Crystal	Symmetry	Case	Method	Remark	Result
trigonal CsHoK<sub>2</sub>O<sub>8</sub>P<sub>2</sub>	P-3m1, #164	vacancy on the oxygen sublattice, 2d site at (1/3, 2/3, 0.92)	DD-RSH-CAM	further charges may be stable; 4f levels left out	(2+/1+) level relative to the valence band maximum 3.26 eV; (2+/1+) level's depth below the conduction band minimum 6.02 eV; (1+/0) level relative to the valence band maximum 4.43 eV; (1+/0) level's depth below the conduction band minimum 4.85 eV
cubic BeSe<sub>4</sub>Zn<sub>3</sub>	P-43m, #215	vacancy on the selenium sublattice	r2SCAN with HSE06 band edges	-	(2+/0) level relative to the valence band maximum 1.25 eV; (2+/0) level's depth below the conduction band minimum 1.74 eV; (0/2−) level relative to the valence band maximum 2.54 eV; (0/2−) level's depth below the conduction band minimum 0.45 eV
Y2TiVO6	P21/c	(001) surface, ending in half a plane of Y2O2 over 2 O, TiV, 2 O, Y2O2 and 2 O	r2SCAN+U	-	local magnetic moment of the topmost V atoms 1.87 μB
Pt3CuAg2	P-3m1	(10-10) surface, ending in PtAg over PtCu	r2SCAN	-	outward displacement of the outermost Pt atoms relative to the slab centre -0.18 Å; outward displacement of the outermost Ag atoms relative to the slab centre -0.04 Å
monoclinic Br<sub>8</sub>HgNp<sub>2</sub>	C2/m, #12	-	r2SCAN+rVV10	-	magnitude of m<sub>s</sub>(Np) with SOC 2.84 μB
(011)-oriented orthorhombic Li<sub>3</sub>N<sub>4</sub>NbSr<sub>2</sub> surface	Pnnm, #58	Li-terminated, with Li and N beneath, from the bulk band edges	r2SCAN	-	electron affinity χ 0.5 eV
(10-2)-oriented monoclinic BHO<sub>4</sub>Zn<sub>2</sub> surface	P2<sub>1</sub>, #4	ZnO-terminated, with Zn beneath, from the bulk band edges	r2SCAN	-	electron affinity χ 3.1 eV
Al8SbAs7	F-43m	Si on Al's site, site 16e at 0.13 0.13 0.13, in the growth that favours it most	r2SCAN with HSE06 band edges	-	E<sub>form</sub> (E<sub>F</sub> at midgap) 0.56 eV
(10-2)-oriented monoclinic Nb<sub>2</sub>S<sub>3</sub> surface	P2<sub>1</sub>/m, #11	S-terminated, with Nb (out of NbS) and S beneath	r2SCAN	-	work function φ 5.2 eV
β-GaNaO<sub>2</sub>	-	gallium antisite on the sodium site	r2SCAN with HSE06 band edges	further charges may be stable	number of unpaired electrons (q = +2) 0.00; number of unpaired electrons (q = +1) 1; number of unpaired electrons (q = 0) 0.00
(100)-oriented tetragonal Ba<sub>2</sub>Bi<sub>2</sub>Ca<sub>2</sub>O surface	I4/mmm, #139	Ba2Bi2Ca2O-terminated, with Ba2Bi2Ca2O beneath	r2SCAN+rVV10	-	isotropic surface stress f (tensile positive) 0.7 N/m
CaCu2S2	P-3m1	La on Ca's site, in the growth that favours it most	r2SCAN with HSE06 band edges	further charges may be stable	E<sub>form</sub> (E<sub>F</sub> at midgap) 1.08 eV